Calculated properties

At the PBE0-D3(BJ)/SMD//B3LYP-D4 level, the oxidative attack of H2O2 on the Zn–Se bond of the Zn(OH)(H2O)2–SeH cluster model of ZnSe in water (3 further explicit waters, etchant at 1 mol/L, multistep oxidation) (remark: this method missed its lab check; the change with temperature is unreliable; the metal has fewer neighbors than in many solids, so may react far more easily than its film; the metal may hold too few waters; ωB97M-V's barriers on metals are below measured ones) shows a log10 of the reaction rate per bond in 1/s from the Eyring equation at 80 °C with 1 M etchant of -2.4.
At the PBE0-D3(BJ)/SMD//B3LYP-D4 level, the In-P bond-breaking step in wet etching of InP (modeled by the In(OH)2(H2O)-PH2 cluster) by liquid water (no further explicit waters, etchant at 1 mol/L, hydrolysis) (remark: this method missed its lab check; the change with temperature is unreliable; the metal has fewer neighbors than in many solids, so may react far more easily than its film; the metal may hold too few waters; ωB97M-V's barriers on metals are below measured ones) shows a log10 of the reaction rate per bond in 1/s from the Eyring equation for pure water at 80 °C of -1.6 and a log10 of the reaction rate per bond in 1/s from the Eyring equation for pure water at 160 °C of 0.1.
According to r2SCAN-D4/SMD//B3LYP-D4, HCl-mediated Ga–O bond scission in the Ga2O3 model cluster GaF2(H2O)-OGa(OH)2(H2O) in water (3 further explicit waters, etchant at 1 mol/L, its parts already together, a path on which the metal first binds the new group) (remark: this method missed its lab check; the change with temperature is unreliable; the metal has fewer neighbors than in many solids, so may react far more easily than its film; the metal may hold too few waters; ωB97M-V's barriers on metals are below measured ones; forms with a further bridge, which can be much lower, were left out) has a log10 of the per-bond transition state theory rate in s⁻¹ at 80 °C with 1 M preformed etchant complex of 7.5.
According to LC-ωPBE-D3(BJ)/SMD//B3LYP-D4, the aqueous cleavage of the Si-H bond of Si(OSiH3)(SiH3)2-H (a cluster model of silicon's native oxide) by F⁻ with NH4⁺ (3 further explicit waters, etchant at 1 mol/L, its parts already together, associative path) (remark: this method missed its lab check; the change with temperature is unreliable) has a log10 of the per-bond transition state theory rate in s⁻¹ at 80 °C with 1 M preformed etchant complex of -0.3.
According to PBE0-D3(BJ)/SMD//B3LYP-D4, the aqueous cleavage of the Si-Ge bond of SiH-Ge at a corner of a ten-atom cage cut from silicon and capped with H, as on a (111) face, with Si elsewhere (a cluster model of SiGe) by HF2⁻ (3 further explicit waters, etchant at 1 mol/L, associative path) (remark: this method missed its lab check; the change with temperature is unreliable; rough, as its top isn't a saddle; ωB97M-V's barriers for Ge and SiGe are far above those from measured etch rates) has a log10 of the reaction rate per bond in 1/s from the Eyring equation at 80 °C with 1 M etchant of -3.4.
According to DLPNO-CCSD(T)/CBS//B3LYP-D4 plus ωB97M-V/SMD solvation, the neutral aqueous hydrolysis of SiH2(OH)-H at the Si–H bond (3 further explicit waters, in pure water, associative path) (remark: this method missed its lab check; the change with temperature is unreliable) has a log10 of the reaction rate per bond in 1/s from the Eyring equation for pure water at 80 °C of -5.7 and a log10 of the reaction rate per bond in 1/s from the Eyring equation for pure water at 160 °C of -3.8.
According to PBE0-D3(BJ)/SMD//B3LYP-D4, the aqueous Si(OSiH3)2F-OSiH3 + H3PO4 + H3O⁺ reaction (Si–O cleavage, SiO2 cluster model) (3 further explicit waters, etchant at 1 mol/L, its parts already together, associative path) (remark: this method missed its lab check; the change with temperature is unreliable) has a log10 of the per-bond transition state theory rate in s⁻¹ at 80 °C with 1 M preformed etchant complex of 0.6 and a log10 of the per-bond transition state theory rate in s⁻¹ at 160 °C with 1 M preformed etchant complex of 0.8.
At the PBE0-D3(BJ)/SMD//B3LYP-D4 level, the aqueous-phase hydrolysis of the Ga-N linkage by H3O⁺ in the Ga(OH)F(H2O)-NHGa(OH)2(H2O) cluster representing GaN (3 further explicit waters, etchant at 1 mol/L, hydrolysis) (remark: this method missed its lab check; the change with temperature is unreliable; the metal has fewer neighbors than in many solids, so may react far more easily than its film; the metal may hold too few waters; ωB97M-V's barriers on metals are below measured ones; forms with a further bridge, which can be much lower, were left out) shows a log10 of the reaction rate per bond in 1/s from the Eyring equation at 80 °C with 1 M etchant of 4.0 and a log10 of the reaction rate per bond in 1/s from the Eyring equation at 160 °C with 1 M etchant of 3.8.
At the ωB97M-V/SMD//B3LYP-D4 level, the Hf-O cleavage reaction in the wet etch of Hf silicate by aqueous OH⁻ (model cluster HfF3-OSi(OH)3) (3 further explicit waters, etchant at 1 mol/L, hydrolysis) (remark: this method missed its lab check; the metal has fewer neighbors than in many solids, so may react far more easily than its film; the metal may hold too few waters; ωB97M-V's barriers on metals are below measured ones; forms with a further bridge, which can be much lower, were left out) shows a log10 of the reaction rate per bond in 1/s from the Eyring equation at 25 °C with 1 M etchant of 3.8.
At the PBE0-D3(BJ)/SMD//B3LYP-D4 level, the Ge-Si bond-breaking step in wet etching of SiGe (modeled by the GeH2(SiH3)-SiH3 cluster) by liquid water (1 further explicit water, in pure water, direct path with no adduct) (remark: this method missed its lab check; the change with temperature is unreliable; ωB97M-V's barriers for Ge and SiGe are far above those from measured etch rates) shows a log10 of the reaction rate per bond in 1/s from the Eyring equation for pure water at 80 °C of -17.9 and a log10 of the reaction rate per bond in 1/s from the Eyring equation for pure water at 160 °C of -13.3.
According to LC-ωPBE-D3(BJ)/SMD//B3LYP-D4, the aqueous-phase oxidation of SiH2(GeH3)-GeH3 (a cluster representing SiGe) at the Si-Ge bond by the HO2⁻ ion (6 further explicit waters, etchant at 1 mol/L, multistep oxidation) (remark: this method missed its lab check; the change with temperature is unreliable; ωB97M-V's barriers for Ge and SiGe are far above those from measured etch rates) has a log10 of the reaction rate per bond in 1/s from the Eyring equation at 80 °C with 1 M etchant of -1.4.
At the DLPNO-CCSD(T)/CBS//B3LYP-D4 plus ωB97M-V/SMD solvation level, the Si–Si oxidation reaction between the HO2⁻ anion and the SiH(SiH3)2–SiH3 molecular cluster model of silicon in water (2 further explicit waters, etchant at 1 mol/L, multistep oxidation) (remark: this method missed its lab check; the change with temperature is unreliable) shows a log10 of the reaction rate per bond in 1/s from the Eyring equation at 80 °C with 1 M etchant of 4.4.
According to ωB97M-V/SMD//B3LYP-D4, H3PO4-mediated Ga–P bond scission in the GaP model cluster Ga(OH)2(H2O)-PH2 in water (3 further explicit waters, etchant at 1 mol/L, a path on which the metal first binds the new group) (remark: this method missed its lab check; the change with temperature is unreliable; the metal has fewer neighbors than in many solids, so may react far more easily than its film; the metal may hold too few waters; ωB97M-V's barriers on metals are below measured ones) has a log10 of the reaction rate per bond in 1/s from the Eyring equation at 80 °C with 1 M etchant of 2.6 and a log10 of the reaction rate per bond in 1/s from the Eyring equation at 160 °C with 1 M etchant of 4.4.
According to ωB97M-V/C-PCM//B3LYP-D4, the aqueous cleavage of the Si-O bond of Si(OH)3-OAl(OH)3⁻ (a cluster model of a silicate of Al) by water (helped by H3PO4) (3 further explicit waters, etchant at 1 mol/L, associative path) (remark: this method missed its lab check; the metal has fewer neighbors than in many solids, so may react far more easily than its film; the metal may hold too few waters; forms with a further bridge, which can be much lower, were left out) has a log10 of the reaction rate per bond in 1/s from the Eyring equation at 25 °C with 1 M etchant of 1.1.
At the PBE0-D3(BJ)/SMD//B3LYP-D4 level, the aqueous cleavage of the Si-O bond of SiF-O at a corner of the prism Si6O9, on the edge between its two triangles, whose other corners bear H (a cluster model of SiO2) by HF2⁻ (3 further explicit waters, etchant at 1 mol/L, associative path) (remark: this method missed its lab check; the change with temperature is unreliable) shows a log10 of the reaction rate per bond in 1/s from the Eyring equation at 80 °C with 1 M etchant of 4.6.
According to ωB97M-V/C-PCM//B3LYP-D4, H3PO4-mediated Sn–O bond scission in the SnO2 model cluster Sn(OH)3-OSn(OH)3 in water (no further explicit waters, etchant at 1 mol/L, a path on which the metal first binds the new group) (remark: this method missed its lab check; the change with temperature is unreliable; the metal has fewer neighbors than in many solids, so may react far more easily than its film; the metal may hold too few waters; ωB97M-V's barriers on metals are below measured ones; forms with a further bridge, which can be much lower, were left out) has a log10 of the reaction rate per bond in 1/s from the Eyring equation at 80 °C with 1 M etchant of 2.9 and a log10 of the reaction rate per bond in 1/s from the Eyring equation at 160 °C with 1 M etchant of 4.9.
At the r2SCAN-D4/SMD//B3LYP-D4 level, the aqueous-phase hydrolysis of the Al-O linkage by H3O⁺ in the AlF2(H2O)-OAl(OH)2(H2O) cluster representing Al2O3 (3 further explicit waters, etchant at 1 mol/L, hydrolysis) (remark: this method missed its lab check; the change with temperature is unreliable; the metal has fewer neighbors than in many solids, so may react far more easily than its film; the metal may hold too few waters; ωB97M-V's barriers on metals are below measured ones; forms with a further bridge, which can be much lower, were left out) shows a log10 of the reaction rate per bond in 1/s from the Eyring equation at 80 °C with 1 M etchant of 7.0 and a log10 of the reaction rate per bond in 1/s from the Eyring equation at 160 °C with 1 M etchant of 8.1.
According to LC-ωPBE-D3(BJ)/SMD//B3LYP-D4, the SiF2-Si bond along an edge of a ten-atom silicon cage with H caps, as on Si(100), under aqueous H2O2/NH3 oxidation (3 further explicit waters, etchant at 1 mol/L, its parts already together, multistep oxidation) (remark: this method missed its lab check; the change with temperature is unreliable) has a log10 of the per-bond transition state theory rate in s⁻¹ at 80 °C with 1 M preformed etchant complex of 6.1.
According to PBE0-D3(BJ)/SMD//B3LYP-D4, Zn–Se bond cleavage in Zn(OH)(H2O)2-SeH (a cluster model of ZnSe) by OH⁻ in aqueous solution (3 further explicit waters, etchant at 1 mol/L, hydrolysis) (remark: this method missed its lab check; the change with temperature is unreliable; the metal has fewer neighbors than in many solids, so may react far more easily than its film; the metal may hold too few waters; ωB97M-V's barriers on metals are below measured ones) has a log10 of the reaction rate per bond in 1/s from the Eyring equation at 80 °C with 1 M etchant of 6.0.
At the r2SCAN-D4/SMD//B3LYP-D4 level, H3PO4-facilitated water attack on cluster-modeled SiGe (SiH3-GeH3) with Si-Ge bond rupture in an aqueous medium (3 further explicit waters, etchant at 1 mol/L, direct path with no adduct) (remark: this method missed its lab check; the change with temperature is unreliable; ωB97M-V's barriers for Ge and SiGe are far above those from measured etch rates) shows a log10 of the reaction rate per bond in 1/s from the Eyring equation at 80 °C with 1 M etchant of -5.7 and a log10 of the reaction rate per bond in 1/s from the Eyring equation at 160 °C with 1 M etchant of -4.0.
According to PBE0-D3(BJ)/SMD//B3LYP-D4, NH3-facilitated water attack on cluster-modeled SiGe (GeH3-SiH3) with Ge-Si bond rupture in an aqueous medium (3 further explicit waters, etchant at 1 mol/L, direct path with no adduct) (remark: this method missed its lab check; the change with temperature is unreliable; rough, as its top isn't a saddle; ωB97M-V's barriers for Ge and SiGe are far above those from measured etch rates) has a log10 of the reaction rate per bond in 1/s from the Eyring equation at 80 °C with 1 M etchant of -10.6.
According to ωB97M-V/C-PCM//B3LYP-D4, the aqueous cleavage of the Si-O bond of Si(OH)2F-OH by OH⁻ (3 further explicit waters, etchant at 1 mol/L, associative path) (remark: this method missed its lab check; the change with temperature is unreliable) has a log10 of the reaction rate per bond in 1/s from the Eyring equation at 80 °C with 1 M etchant of 5.4.
According to LC-ωPBE-D3(BJ)/SMD//B3LYP-D4, the rupture of the Si–N linkage upon HF2⁻ attack on Si(NH2)2(OH)–NHSiH3 (a molecular model of silicon nitride) in aqueous media (2 further explicit waters, etchant at 1 mol/L, associative path) (remark: this method missed its lab check; the change with temperature is unreliable; probably overstates the barrier, as another protonated group would leave first; ωB97M-V's Si-N barriers are far below those from measured etch rates) has a log10 of the reaction rate per bond in 1/s from the Eyring equation at 80 °C with 1 M etchant of 1.4.
At the r2SCAN-D4/SMD//B3LYP-D4 level, the aqueous cleavage of the In-P bond of In(OH)2(H2O)-PH2 (a cluster model of InP) by HF (2 further explicit waters, etchant at 1 mol/L, a path on which the metal first binds the new group) (remark: this method missed its lab check; the change with temperature is unreliable; the metal has fewer neighbors than in many solids, so may react far more easily than its film; the metal may hold too few waters; ωB97M-V's barriers on metals are below measured ones) shows a log10 of the reaction rate per bond in 1/s from the Eyring equation at 80 °C with 1 M etchant of 0.3.
According to ωB97M-V/C-PCM//B3LYP-D4, F⁻ attack on a Hf(OH)3-OHf(OH)3 cluster representing HfO2 with Hf–O bond rupture in aqueous medium (4 further explicit waters, etchant at 1 mol/L, a path on which the metal first binds the new group) (remark: this method missed its lab check; the change with temperature is unreliable; the metal has fewer neighbors than in many solids, so may react far more easily than its film; the metal may hold too few waters; ωB97M-V's barriers on metals are below measured ones; forms with a further bridge, which can be much lower, were left out) has a log10 of the reaction rate per bond in 1/s from the Eyring equation at 80 °C with 1 M etchant of 4.2.
According to r2SCAN-D4/SMD//B3LYP-D4, H2O2/HF oxidation of the Ge-H bond in the SiGe cluster model GeH2(SiH3)-H, in water (3 further explicit waters, etchant at 1 mol/L, its parts already together, one-step oxidation) (remark: this method missed its lab check; the change with temperature is unreliable; B3LYP-D4 and ωB97M-V disagree, so the saddle may be misplaced; ωB97M-V's barriers for Ge and SiGe are far above those from measured etch rates) has a log10 of the per-bond transition state theory rate in s⁻¹ at 80 °C with 1 M preformed etchant complex of -0.9.
According to r2SCAN-D4/SMD//B3LYP-D4, the aqueous cleavage of the Ge-H bond of GeH2(GeH3)-H (a cluster model of germanium) by HF with H3O⁺ (3 further explicit waters, etchant at 1 mol/L, its parts already together, direct path with no adduct) (remark: this method missed its lab check; the change with temperature is unreliable; ωB97M-V's barriers for Ge and SiGe are far above those from measured etch rates) has a log10 of the per-bond transition state theory rate in s⁻¹ at 80 °C with 1 M preformed etchant complex of -6.5.
According to r2SCAN-D4/SMD//B3LYP-D4, Si–Ge bond cleavage in Si(OH)F2-GeH3 (a cluster model of SiGe) by OH⁻ in aqueous solution (3 further explicit waters, etchant at 1 mol/L, associative path) (remark: this method missed its lab check; the change with temperature is unreliable; ωB97M-V's barriers for Ge and SiGe are far above those from measured etch rates) has a log10 of the reaction rate per bond in 1/s from the Eyring equation at 80 °C with 1 M etchant of 6.2.
At the r2SCAN-D4/SMD//B3LYP-D4 level, Ti–O bond cleavage in Ti(OH)F2-OTi(OH)3 (a cluster model of TiO2) by OH⁻ in aqueous solution (3 further explicit waters, etchant at 1 mol/L, hydrolysis) (remark: this method missed its lab check; the change with temperature is unreliable; the metal has fewer neighbors than in many solids, so may react far more easily than its film; the metal may hold too few waters; ωB97M-V's barriers on metals are below measured ones; forms with a further bridge, which can be much lower, were left out) shows a log10 of the reaction rate per bond in 1/s from the Eyring equation at 80 °C with 1 M etchant of 6.3.
According to PBE0-D3(BJ)/SMD//B3LYP-D4, the aqueous oxidation of the Ge-H bond of GeH3-H by H2O2 with NH3 (3 further explicit waters, etchant at 1 mol/L, its parts already together, one-step oxidation) (remark: this method missed its lab check; the change with temperature is unreliable; B3LYP-D4 and ωB97M-V disagree, so the saddle may be misplaced; ωB97M-V's barriers for Ge and SiGe are far above those from measured etch rates) has a log10 of the per-bond transition state theory rate in s⁻¹ at 80 °C with 1 M preformed etchant complex of -8.2.
According to r2SCAN-D4/SMD//B3LYP-D4, Si-O bond breaking by OH⁻ (aqueous, SiO_xN_y cluster model Si(OH)3-OSi(NH2)3) (3 further explicit waters, etchant at 1 mol/L, associative path) (remark: this method missed its lab check; the change with temperature is unreliable) has a log10 of the reaction rate per bond in 1/s from the Eyring equation at 80 °C with 1 M etchant of 3.7.
At the r2SCAN-D4/SMD//B3LYP-D4 level, the aqueous-phase H2O2 oxidation of the Ge-Ge bond in a Ge(GeH3)(SiH3)(OH)-GeH3 cluster representing SiGe (3 further explicit waters, etchant at 1 mol/L, one-step oxidation) (remark: this method missed its lab check; the change with temperature is unreliable; another saddle is lower in this method; a lower path may exist; ωB97M-V's barriers for Ge and SiGe are far above those from measured etch rates) shows a log10 of the reaction rate per bond in 1/s from the Eyring equation at 80 °C with 1 M etchant of -4.7.